an O vacancy with added NH near the interface of orthorhombic HfO2(100) on amorphous SiO2, 0.7 Å into the orthorhombic HfO2 from interface 1
functional: r2SCAN
remark: one site in one model; not checked against measurements
binding energy (positive if bound) relative to a free NH radical (charge +1 before and after): 3.98 eV
binding energy (positive if bound) relative to a free NH radical (charge 0 before and after): 6.81 eV
binding energy (positive if bound) relative to a free NH radical (Fermi level at the CBM of orthorhombic HfO2): 6.81 eV